Simulation summary

CoPt3 [I4/mmm, tetragonal], substitutional Zn on the Co site (Zn_Co), 1 in 8 by DFT-PBEsol => energy of substitution -0.77 eV
ScTi5N6 [C2/m, monoclinic], substitutional S on the N site (S_N) (site 2 of 2), 1 in 24 by hybrid DFT (HSE06) (remark: doubtful: it includes the strain energy of another functional's geometry) => energy of substitution 2.73 eV
NaSe [P6_3/mmc, hexagonal], substitutional Sb on the Se site (Sb_Se), 1 in 16 by r²SCAN+D4 (remark: doubtful: it includes the strain energy of another functional's geometry) => energy of substitution 1.79 eV
Al6Ge5 [R-3c, rhombohedral], substitutional Ru on the Al site (Ru_Al), 1 in 24 by DFT (r2SCAN) => energy of substitution 1.17 eV
TaWMo2Se8 [Cm, monoclinic], substitutional Nb on the Mo site (Nb_Mo) (site 1 of 2), 1 in 4 by HSE06+D3(BJ) (remark: doubtful: the cells may differ in a second way, such as a distortion that only some of them made, so their differences needn't come from the stated change) => energy of substitution -0.65 eV
InN, substitutional Na on the In site (Na_In), 1 in 24 by DFT (r2SCAN) => energy of substitution 3.54 eV
MnSn2 [I4/mcm, tetragonal], substitutional Be on the Sn site (Be_Sn), 1 in 16 by DFT-PBEsol (remark: doubtful) => energy of substitution 1.27 eV
Zr5Pb3Se [P6_3/mcm, hexagonal], substitutional S on the Se site (S_Se), 1 in 4 by DFT (LDA) (remark: doubtful: it includes the strain energy of another functional's geometry) => energy of substitution -1.11 eV
SnSi5C6 [C222, orthorhombic], substitutional P on the C site (P_C) (next to 4 Si), 1 in 12 by PBEsol+D3(BJ) (remark: doubtful: it includes the strain energy of another functional's geometry) => energy of substitution 1.57 eV
Li2B2S5 [Cmcm, orthorhombic], substitutional Si on the B site (Si_B), 1 in 8 by DFT-PBEsol => energy of substitution 0.42 eV
Cu2ZnSiS4 [Pmn21], Fe substituting for Cu, 1 in 8 by PET-OMat-S (machine-learned potential) => energy of substitution 0.97 eV
HfSe3 [P2_1/m, monoclinic], substitutional C on the Se site (C_Se) (site 1 of 3), 1 in 24 by rVV10 => energy of substitution 3.41 eV
hcp Ag, substitutional Mn (Mn_Ag), 1 in 36 by GAM (remark: doubtful: it includes the strain energy of another functional's geometry) => energy of substitution 0.20 eV
anti-ThCr2Si2-type La2BiO2, substitutional Na on the La site (Na_La), 1 in 10 by DFT (r2SCAN) => energy of substitution 4.04 eV
TiMoSi [P31m, trigonal], substitutional Hf on the Ti site (Hf_Ti), 1 in 9 by DFT (r2SCAN) => energy of substitution -0.03 eV
TaMoN [P4/nmm], Cr substituting for Mo, 1 in 8 by hybrid DFT (HSE06) => energy of substitution 1.07 eV
Zr3TiSeTe7 [P3m1, trigonal], substitutional Bi on the Te site (Bi_Te) (site 6 of 7), 1 in 21 by r²SCAN+D3(BJ) => energy of substitution 1.66 eV
Mn5Si3 [P6_3/mcm, hexagonal], substitutional Fe on the Mn site (Fe_Mn) (15-fold site), 1 in 20 by DFT (r2SCAN) (remark: doubtful: it includes the strain energy of another functional's geometry) => energy of substitution 0.20 eV
HfZr2TiN2 [Amm2, orthorhombic], substitutional C on the N site (C_N) (next to 2 Hf, 2 Ti and 2 Zr), 1 in 8 by DFT (r2SCAN) => energy of substitution 1.82 eV
Mn2CoAl3 [P4/mmm, tetragonal], substitutional Cd on the Al site (Cd_Al) (12-fold site), 1 in 12 by DFT (r2SCAN) (remark: doubtful) => energy of substitution 1.26 eV
KO2Cl [Cmcm, orthorhombic], substitutional Te on the Cl site (Te_Cl), 1 in 8 by SevenNet-0+D3(BJ) (machine-learned potential) => energy of substitution -1.61 eV
LiO8 [P-1, triclinic], substitutional Mg on the Li site (Mg_Li), 1 in 4 by HSE06+D3(BJ) (remark: doubtful: a missing or small moment may come from starting with too little spin, or none) => energy of substitution -1.42 eV
Mg14YSn [Amm2, orthorhombic], substitutional Cd on the Mg site (Cd_Mg) (site 4 of 7), 1 in 42 by MACE-MPA-0 (machine-learned potential) => energy of substitution -0.34 eV
famatinite-type Cu3AsSe4, substitutional Ta on the Cu site (Ta_Cu) (site 2 of 2), 1 in 15 by DFT (r2SCAN) => energy of substitution -0.64 eV